atomic O adsorbed on Mo(321) precovered with 1.2 PhEt per nm² (1.67 nm² cell, PhEt: ethylbenzene) was studied in rev-vdW-DF2, where its smallest bond length between O of the adsorbate and Mo of the surface equals 1.94 Å.